Simulation summary

Crystal; Space group; Case; Functional; Remark; Result
Sc6Ga2C; Fm-3m; -; SCAN; doubtful: it includes the strain energy of another functional's geometry; ΔHf -0.60 eV/atom
V6WO12; R-3; -; PET-OMat-S (machine-learned potential); -; softest optical mode frequency at q = 0 (negative if unstable) 136.8 cm⁻¹
Ta3V2W; Cmmm; -; DFT-PBEsol; -; Debye temperature (elastic) 295.1 K
LaScMo10; I4/mmm; -; DFT-PBEsol; -; K0 178 GPa
Zr8Pt2AgAu; I4/mmm; (100) plane strained biaxially by -1.6%; r2SCAN+SOC; -; average DOS within approximately ±0.4 eV of the Fermi level 0.596 states/eV per atom
Al7NAs6; R3; -; DFT-PBEsol; -; cell volume per atom 20.4 Å³/atom
Al4CN2O; I-42m; -; SCAN; -; cell volume per atom 10.7 Å³/atom
MgLaZn2Ga; I-4m2; -; DFT-r2SCAN; -; cell volume per atom 20.9 Å³/atom
ordered ZnTe0.875S0.125; P3m1; -; PET-OMat-S (machine-learned potential); -; "mean phonon thermal conductivity κph at a temperature of 300 K 7.100 W/m-K; lattice thermal conductivity perpendicular to the c axis at 300 K 7.149 W/m-K; c-axis lattice thermal conductivity at 300 K 7.000 W/m-K; directionally averaged lattice thermal conductivity at 300 K without isotope scattering 7.307 W/m-K"
K2NaInI4; P2/m; -; r2SCAN+rVV10; -; ΔHf -1.51 eV/atom
MgYGaGe2; P3m1; -; DFT-r2SCAN; -; "average DOS within approximately ±0.2 eV of the Fermi level 0.130 states/eV per atom; Drude plasma energy ħω_p averaged over directions 1.726 eV; Drude plasma frequency for light polarized in the basal plane 1.810 eV; mean ρ0 × λ over crystal directions 76.52 10⁻¹⁶ Ω m²; resistivity–mean free path product in the basal plane 68.82 10⁻¹⁶ Ω m²; ρλ along the c-axis 98.58 10⁻¹⁶ Ω m²"
KSrBiBr6; P312; -; PET-OMAD-S (machine-learned potential); -; ΔHf -1.56 eV/atom